According to PET-MAD-S 1.6 (machine-learned potential), PdPtB (Cm) has a formation energy of -0.3 eV per atom.